Calculated properties

Formula, Symmetry, Case, Method, Remark, Result
clean Ir(111) single-crystal surface, -, "ordered monolayer of the sulfonic acid C18H38O3S (R-SO3H → RSO3* + ½ H2, R = octadecyl), 5.24 molecules per nm², 1 per cell", rev-vdW-DF2, not checked against measurements; a thicker slab probably binds a little more strongly, energy change per molecule on reaction of the gas with the uncoated surface (negative if energy is released) -2.15 eV; grafting energy per unit area from the vapour onto the ungrafted surface (negative = favourable) -11.3 eV/nm²
amorphous indium-zinc oxide (1:2 In:Zn), -, "In atom (bonded to 5 O at 2.09 to 2.22 Å), defect-free, quenched sample 3", LAK on r2SCAN geometries, "such values missed their lab check, which had only other elements; a learned potential made the glass", ¹¹⁵In quadrupolar coupling constant C_Q 113 MHz
gas-phase reaction WF6 + Si(OH)3(Si(OH)3) → W(Si(OH)3)F5 + SiF(OH)3, -, "second reactant: a molecular model of an oxygen vacancy, which is an Si-Si bond; surface modeled: silica", ωB97M-V//ωB97X-D3(BJ), not checked against measurements, H(products) − H(reactants) at 298 K -31.6 kJ mol⁻¹; molar Gibbs energy change on reaction at 100 °C and a pressure of 1 bar -44.4 kJ mol⁻¹; molar Gibbs energy change on reaction at 200 °C and a pressure of 1 bar -47.8 kJ mol⁻¹; molar Gibbs energy change on reaction at 300 °C and a pressure of 1 bar -51.1 kJ mol⁻¹; molar Gibbs energy change on reaction at 400 °C and a pressure of 1 bar -54.3 kJ mol⁻¹
reaction SiHCl3* → SiCl3* + H* on Si-terminated PtSi(011) (axes b < a < c) precovered with 6.3 Cl per nm², -, 1.58 nm² cell, rev-vdW-DF2, this method missed its lab check on clean surfaces' barriers; the surface itself rearranges, E_a from the adsorbed reactant 1.42 eV; saddle-point energy with respect to the gaseous reactant 1.11 eV
the reaction WOF4* → WF4* + O* on Si-terminated tetragonal WSi2(112) precovered with 6.4 Cl per nm², -, 1.24 nm² cell, RPBE//rev-vdW-DF2, "the surface itself rearranges; the layer has a lower arrangement that the search missed; the saddle has no imaginary mode on a rigid slab; may include a further rebuilding of the surface; the reactant is unbound in this method, so this means little", E_a from the adsorbed reactant 2.94 eV
Ga dangling bond with three N back-bonds plus an added H atom near the interface between Si3N4 and the polar faces of Al0.25Ga0.75N, -, "0.6 Å into the Al0.25Ga0.75N from interface 1, the metal face, (0001), of Al0.25Ga0.75N against Si3N4", DFT-HSE06, one site in one model, net spin moment of the cell at charge 0 0.00 μ_B
sinoite (Si2N2O), -, "cobalt-on-silicon substitution (CoSi), charge +1, spin 3, about C1 symmetry, nucleus: Co with 1 O at 1.74 Å and 3 N at 1.80 to 1.91 Å, part of the defect and with the most spin", PBEsol on HSE06 geometries, "transition-metal guests' couplings missed their lab check; not a gapped ground state in this method; the orbital term is left out, and may be large", isotropic HFC a_iso for cobalt-59 -72.0 MHz; b(⁵⁹Co) (defined by A_∥ = a + 2b) 5.25 MHz
Al on Ga's site with added H near the interface of amorphous SiO2 on β-Ga2O3(-201), -, 2.5 Å into the β-Ga2O3 from interface 1, HISS, one site in one model; not checked against measurements, "binding energy of H relative to a free H atom (positive if bound), charge state +1 before and after binding 4.93 eV; binding energy (positive if bound) relative to a free H atom (Fermi level at mid-gap of β-Ga2O3) 3.60 eV; binding energy (positive if bound) relative to a free H atom (Fermi level at the CBM of β-Ga2O3) 0.92 eV"
amorphous In-Zn oxide (In:Zn = 1:1), -, "O atom (bonded to 3 In and 1 Zn at 2.03 to 2.54 Å), defect-free, quenched sample 5", r2SCAN with semicore states, such values missed their lab check; a learned potential made the glass, C_Q(¹⁷O) 2.93 MHz
Ge, -, "complex formed by substitutional aluminum and substitutional bismuth (AlGe–BiGe), at the measured lattice, charge 0, atom: Bi with 1 Al at 2.68 Å and 3 Ge at 2.68 Å, part of the defect", DFT-r2SCAN, -, ground-state partial charge on bismuth from Bader analysis -0.28 e
an Al vacancy near the interface of pseudomorphic Al0.5Ga0.5N on GaN(0001), -, "4.1 Å into the Al0.5Ga0.5N from interface 1, the Ga face, (0001), of GaN against Al0.5Ga0.5N, at a site bonded to 4 N, Fermi level at the VBM of GaN, against fcc Al", DFT-r2SCAN, one site in one model; the defect moves or rebonds away from this site; not converged with the cell's size; not checked against measurements, "ΔE_f, charge state +4 9.45 eV; ΔE_f, charge state +3 9.01 eV"
(2×2)-O_hcp/Ru(0001) at θ_O = 0.25, -, "C atom (bonded to 3 H and Pt; C-Pt 2.14 Å) of intact adsorbed Pt(MeCp)Me3, coverage 0.99 per nm²", PBEsol ΔSCF on r2SCAN+rVV10 geometries, "its lab check passed, but had no case like this; partly dissociated, with a bond stretched by over 18%", BE(C 1s) relative to the Fermi edge with single-line experimental calibration 283.41 eV
Nb_6/1T-HfS2 (monolayer), -, "lowest form found, unreacted with the surface", DFT-PBEsol, the same calculation in r2SCAN+rVV10 missed its lab check; rests on an intact structure that is metastable against reacting with the surface, "−E_form per atom of the adsorbed cluster, relative to isolated adatoms (positive = stable) 0.32 eV; binding energy of one atom to the rest of the adsorbed cluster, relative to an isolated adatom (positive if bound) 0.62 eV; energy per metal atom referenced to the bulk phase of the metal 1.60 eV; fragmentation energy into adsorbed clusters of 4 and 2 atoms 1.24 eV"
W2C, P-31m, Cl_i diffusion, DFT-r2SCAN, not checked against measurements; the barrier for three-dimensional diffusion is at rougher settings; reaching this path from the most stable site may cost more, 3D migration energy barrier E_m without zero-point correction 2.21 eV; migration energy for three-dimensional diffusion including zero-point energy 2.20 eV
intermediate for In-N bond breaking in aqueous H3PO4 etching of InN (cluster model InF2(H2O)-NHIn(OH)2(H2O)), -, "3 further explicit waters, etchant at 1 mol/L, a path on which the metal first binds the new group; at this point: with the bond whole and a new group other than water on the metal", B3LYP-D4/C-PCM, -, In–N_LG distance (LG: leaving group) 2.192 Å
RuH2 adsorbed on the Al/Ru termination of RuAl(110), -, -, optB88-vdW//rev-vdW-DF2, "the same calculation in rev-vdW-DF2 missed its lab check; some starts fell apart, so it may be short-lived", energy of formation from Ru(s) and H2(g) 0.83 eV